DFT results

Within r2SCAN + Landauer transport, the CsCl-type NiAl(110) / 4 atomic planes of hcp Ru(0001) / CsCl-type NiAl(110) junction (bottom-up layer order, 7:13:7 surface-cell ratio, up to 1.4% applied strain, close-packed rows parallel) (remark: this method missed its lab check on sharp joins of pure metals; an idealized interface) is found to have a resistance–area product (RA) of 1.44 fΩ m², an average probability of electron reflection of 59.7 % and a Landauer conductance per unit cross-sectional area of 0.4147 ×10¹⁵ S/m².
Within LAK + Landauer transport, the CsCl-type NiAl(110) / about 10 Å of melt-quenched Ta2N / CsCl-type NiAl(110) junction (lowest-E of 3 small models, layers in order from the bottom up, parallel close-packed rows) (remark: the same calculation in r2SCAN missed its lab check on sharp joins of pure metals; a learned potential made the glass; the film is partly ordered) is found to have a resistance–area product (RA) of 3.60 fΩ m², an average probability of electron reflection of 78.6 % and a Landauer conductance per unit cross-sectional area of 0.2186 ×10¹⁵ S/m².
Within PBEsol + Landauer transport, the intrinsic stacking fault on (1 1 1) with displacement vector 1/6[1 1 -2] in fcc Au (remark: the same calculation in r2SCAN missed its lab check) is found to have a resistance–area product (RA) of 0.0793 fΩ m², an average probability of electron reflection of 6.24 % and a Landauer conductance per unit cross-sectional area of 0.7874 ×10¹⁵ S/m².
Within r2SCAN + Landauer transport, the Σ51 (551)[1-10] symmetric tilt grain boundary in bcc W (remark: this method missed its lab check) is found to have a resistance–area product (RA) of 1.22 fΩ m², an average probability of electron reflection of 49.7 % and a Landauer conductance per unit cross-sectional area of 0.4080 ×10¹⁵ S/m².
the bcc Mo(110)/H (3.6 atoms/nm²)/bcc Mo(110) interface (bottom layer named first, in-plane close-packed directions parallel) was studied in r2SCAN + Landauer transport (remark: this method missed its lab check on sharp joins of pure metals; an idealized interface), where its resistance–area product (RA) equals 0.107 fΩ m², its average probability of electron reflection equals 11.0 % and its Landauer conductance per unit cross-sectional area equals 1.029 ×10¹⁵ S/m².
the hcp Ru(0001) / P63/mmc Al3Ir(11-20) junction (stack given from the bottom upwards, 17:2 matched surface cells, coherency strain up to 2.5%, azimuthal misorientation 9° between successive crystals' close-packed rows) was studied in PBEsol with spin–orbit coupling + Landauer transport (remark: the same calculation in r2SCAN missed its lab check on sharp joins of pure metals; an idealized interface), where its resistance–area product (RA) equals 5.02 fΩ m², its mean probability of electron backscattering into the lower Ru for incidence from that side equals 91.9 %, its R̄ for electrons incident from the upper Al3Ir equals 41.2 % and its Landauer conductance per unit cross-sectional area equals 0.1326 ×10¹⁵ S/m².
Within LAK + Landauer transport, the (10-11)[1-210] symmetric tilt grain boundary in hcp Os (remark: the same calculation in r2SCAN missed its lab check) is found to have a resistance–area product (RA) of 0.362 fΩ m², an average probability of electron reflection of 31.9 % and a Landauer conductance per unit cross-sectional area of 0.8800 ×10¹⁵ S/m².
Within LAK + Landauer transport, the Σ21 (541)[-111] symmetric tilt grain boundary in CsCl-type RuAl (remark: the same calculation in r2SCAN missed its lab check on pure metals' clean boundaries) is found to have a resistance–area product (RA) of 0.773 fΩ m², an average probability of electron reflection of 51.2 % and a Landauer conductance per unit cross-sectional area of 0.6631 ×10¹⁵ S/m².
Within PBEsol + Landauer transport, the asymmetric 38.8° grain boundary (-8 -11 10)/(16 -5 -2) (Σ95) in fcc Ir (remark: the same calculation in r2SCAN missed its lab check) is found to have a resistance–area product (RA) of 0.639 fΩ m², a mean electron reflectivity seen from the (-8 -11 10) grain of 54.5 %, a mean electron reflectivity seen from the (16 -5 -2) grain of 57.4 % and a Landauer conductance per unit cross-sectional area of 0.8758 ×10¹⁵ S/m².
the (552)/(112) asymmetric tilt interface between two fcc Al grains in the Σ3 misorientation about [1-10] was studied in LAK + Landauer transport (remark: the same calculation in r2SCAN missed its lab check), where its resistance–area product (RA) equals 0.221 fΩ m², its mean electron reflectivity seen from the (552) grain equals 22.1 %, its mean electron reflectivity seen from the (112) grain equals 24.2 % and its Landauer conductance per unit cross-sectional area equals 1.052 ×10¹⁵ S/m².
the Σ77 (8-23)[11-2] symmetric tilt grain boundary in CsCl-type RhAl was studied in r2SCAN + Landauer transport (remark: this method missed its lab check on pure metals' clean boundaries), where its resistance–area product (RA) equals 2.84 fΩ m², its average probability of electron reflection equals 55.6 % and its Landauer conductance per unit cross-sectional area equals 0.1960 ×10¹⁵ S/m².
the Σ9 (114)[1-10] symmetric tilt grain boundary in bcc Nb was studied in r2SCAN + Landauer transport (remark: this method missed its lab check; a lower structure may exist), where its resistance–area product (RA) equals 0.684 fΩ m², its average probability of electron reflection equals 56.7 % and its Landauer conductance per unit cross-sectional area equals 0.8298 ×10¹⁵ S/m².
the TiSi2(001)/F/TiSi2(001) sandwich structure (C54 TiSi2, 3.4 F atoms per nm²) (bottom → top, 0° between close-packed rows, axes a < b < c) was studied in r2SCAN + Landauer transport (remark: this method missed its lab check on sharp joins of pure metals; an idealized interface), where its resistance–area product (RA) equals 2.00 fΩ m², its average probability of electron reflection equals 51.8 % and its Landauer conductance per unit cross-sectional area equals 0.2595 ×10¹⁵ S/m².
Within LDA + Landauer transport, the D513 Ni2Al3(11-20) / 7 atomic planes of N-terminated rock-salt TiN(111) / D513 Ni2Al3(11-20) junction (bottom/middle/top, surface cell ratio 3:14:3, ε_max = 4.1%, in-plane rotation of close-packed rows between adjacent crystals 17° (lower interface), 17° (upper interface)) (remark: the same calculation in r2SCAN missed its lab check on sharp joins of pure metals; an idealized interface; its magnetic state is unsure; a lower structure may exist) is found to have a resistance–area product (RA) of 5.77 fΩ m², an average probability of electron reflection of 77.1 % and a Landauer conductance per unit cross-sectional area of 0.1337 ×10¹⁵ S/m².
the Σ93 (825)[11-2] symmetric tilt grain boundary in fcc Cu was studied in r2SCAN + Landauer transport (remark: this method missed its lab check), where its resistance–area product (RA) equals 0.126 fΩ m², its average probability of electron reflection equals 12.7 % and its Landauer conductance per unit cross-sectional area equals 1.004 ×10¹⁵ S/m².
Within r2SCAN + Landauer transport, the Ni-rich antiphase boundary on (1 0 0) with displacement vector 1/2[1 -1 1] in CsCl-type NiAl (remark: this method missed its lab check on pure metals' clean boundaries) is found to have a resistance–area product (RA) of 0.358 fΩ m², an average probability of electron reflection of 26.0 % and a Landauer conductance per unit cross-sectional area of 0.7269 ×10¹⁵ S/m².
the Σ11 (77-1)/(-5-57)[1-10] asymmetric tilt grain boundary in fcc Ag was studied in r2SCAN + Landauer transport (remark: this method missed its lab check; a lower structure may exist), where its resistance–area product (RA) equals 0.173 fΩ m², its mean electron reflectivity seen from the (77-1) grain equals 15.2 %, its mean electron reflectivity seen from the (-5-57) grain equals 11.4 % and its Landauer conductance per unit cross-sectional area equals 0.7670 ×10¹⁵ S/m².
Within PBEsol + Landauer transport, the Σ5 (001) twist grain boundary in CsCl-type IrAl (remark: the same calculation in r2SCAN missed its lab check on pure metals' clean boundaries; a lower structure may exist) is found to have a resistance–area product (RA) of 12.4 fΩ m², an average probability of electron reflection of 81.0 % and a Landauer conductance per unit cross-sectional area of 0.06532 ×10¹⁵ S/m².
the interface joining the (111) face of fcc copper to the (110) face of CsCl-type IrAl (stack given from the bottom upwards, 12:5 matched surface cells, coherency strain up to 1.7%, azimuthal misorientation 5° between successive crystals' close-packed rows) was studied in PBEsol with spin–orbit coupling + Landauer transport (remark: the same calculation in r2SCAN missed its lab check on sharp joins of pure metals; an idealized interface), where its resistance–area product (RA) equals 5.09 fΩ m², its mean probability of electron backscattering into the lower Cu for incidence from that side equals 87.6 %, its R̄ for electrons incident from the upper IrAl equals 53.9 % and its Landauer conductance per unit cross-sectional area equals 0.1391 ×10¹⁵ S/m².
the fcc Ir(111) / 4 atomic planes of CsCl-type NiAl(110) / fcc Ir(111) junction (listed from the bottom up, matched at 13:7:13 surface cells, strained by up to 1.8%, close-packed rows parallel, the two leads twinned) was studied in PBEsol + Landauer transport (remark: the same calculation in r2SCAN missed its lab check on sharp joins of pure metals; an idealized interface), where its resistance–area product (RA) equals 1.29 fΩ m², its average probability of electron reflection equals 71.3 % and its Landauer conductance per unit cross-sectional area equals 0.5509 ×10¹⁵ S/m².
Within PBEsol + Landauer transport, the Mo(110)/TaN/Mo(110) heterostructure with bcc Mo and a melt-and-quench TaN layer of about 20 Å (lowest-E of 3 small models, layers in order from the bottom up, parallel close-packed rows) (remark: the same calculation in r2SCAN missed its lab check on sharp joins of pure metals; a learned potential made the glass) is found to have a resistance–area product (RA) of 7.84 fΩ m², an average probability of electron reflection of 90.4 % and a Landauer conductance per unit cross-sectional area of 0.1153 ×10¹⁵ S/m².
Within LAK + Landauer transport, 3.5 F atoms per nm² between two hcp Ru(0001) crystals (bottom layer named first, in-plane close-packed directions parallel) (remark: the same calculation in r2SCAN missed its lab check on sharp joins of pure metals; an idealized interface) is found to have a resistance–area product (RA) of 0.217 fΩ m², an average probability of electron reflection of 27.1 % and a Landauer conductance per unit cross-sectional area of 1.245 ×10¹⁵ S/m².
Within r2SCAN + Landauer transport, the CsCl-type RuAl(110) / about 10 Å of melt-quenched Ti2ON / CsCl-type RuAl(110) junction (mean of 3 small samples, listed from the bottom up, close-packed rows parallel) (remark: this method missed its lab check on sharp joins of pure metals; a learned potential made the glass; the film is partly ordered) is found to have a resistance–area product (RA) of 7.61 fΩ m².
Within LAK + Landauer transport, the Σ3 (33-2)/(-1 -1 14)[1-10] asymmetric tilt grain boundary in bcc Ta (remark: the same calculation in r2SCAN missed its lab check) is found to have a resistance–area product (RA) of 0.561 fΩ m², a mean electron reflectivity seen from the (33-2) grain of 47.4 %, a mean electron reflectivity seen from the (-1 -1 14) grain of 49.0 % and a Landauer conductance per unit cross-sectional area of 0.8598 ×10¹⁵ S/m².